Simulation summary

compound  symmetry  case  theory  remark  electron band mass [m0]
monoclinic AlNbO4  C2/m  -  SCAN  doubtful  1.36
LaScSi2O7  C2  (010)-plane biaxial strain: +2.4%  DFT-r2SCAN  -  2.27
Ba2ZrSnO6 (barium zirconium tin oxide)  P4/mmm  -  DFT (LDA)  -  0.31
AlInGa2O6 (aluminum indium gallium oxide)  P-3m1  -  GLLB-SC  -  0.32
BaCaMg4P4 (barium calcium magnesium phosphide)  P2/m  biaxially strained by +3% in the (100) plane, cell otherwise fixed  PBE+D3  doubtful  0.34
AlBN2  P-4m2  (110)-plane biaxial strain: +1%  RPBE+D3  -  0.42
Cs3ZnCl5 (cesium zinc chloride)  I4/mcm  +3% uniaxial deformation along [110]  DFT-PBEsol  -  0.42
In2GaAlS6  P-6m2  -  PBE+D4  -  0.10
HgZn7Te8 (mercury zinc telluride)  Pm  -  DFT-PBEsol  -  0.07
Y2ScInN4 (yttrium scandium indium nitride)  P2/m  (001)-plane biaxial strain: -0.8%  DFT-r2SCAN  -  0.31
aluminate sodalite Ca4Al6O12S  -  -  PW91  -  0.44
Mg2ZrHfS6 (magnesium zirconium hafnium sulfide)  R3  -  DFT-PBE  -  0.99
W3MoO12 (tungsten molybdenum oxide)  P4  -  RPBE  -  0.23
GeSi7C8  P3m1  -0.75% uniaxial strain along [0001]  GFN1-xTB (tight binding)  -  0.60
Cu2InAlS4  P-3m1  -  r2SCAN+D3(BJ)  -  0.34
Ga4TeSe2S  Cm  +1.2% biaxial strain in the (001) plane  DFT-PBEsol  -  0.18